Crystal	Case	Method	Remark	Electron potential energy in vacuum outside the positive polar surface minus that outside the negative one [eV]
Pca2_1 ZrO2 (101) slab in vacuum (8 cation layers)	ε_biaxial = +3%, bare slab, polar axis ∥ [001]	r2SCAN+rVV10	not checked against measurements; it may have no barrier to the lower form; only metastable	-0.89